Computed values

β-silicon nitride (#176), interstitial Ta atom (Ta_i), spin state with total moment 0 μB for defect charge -1 and 1 μB for defect charge -2, metastable form of the defect at charge -1
functional: DD-r2SCAN
remark: one charge is never the lowest (negative U); a lower electronic state was found; the same atoms are lower as another defect
ε(−1/−2) − Ev: 4.53 eV
Ec − ε(−1/−2): 2.42 eV